Calculated properties

Crystal; Symmetry; Method; Result
HgCrF6; P-1; r²SCAN+U; "number of electrons in occupied 5d states per Hg atom 9.9; normalized first moment of the occupied Hg 5d projected density of states about the VBM -4.20 eV; number of electrons in occupied 3d states per Cr atom 3.6; normalized first moment of the occupied Cr 3d projected density of states about the VBM -3.36 eV; number of electrons in occupied 2p states per F atom 5.6; normalized first moment of the occupied F 2p projected density of states about the VBM -3.25 eV"
GdBiF₆; No. 38; r²SCAN with spin–orbit coupling; "magnetocrystalline anisotropy K 0.22 MJ/m³; magnetocrystalline anisotropy energy 0.14 meV per magnetic atom"